crystal  symmetry  functional  remark  ΔE_f [eV/atom]
YBiO2S  P3m1  HSE  -  -2.14
Ti2V2C3  I4/mmm  LAK  doubtful: it includes the strain energy of another functional's geometry  -0.66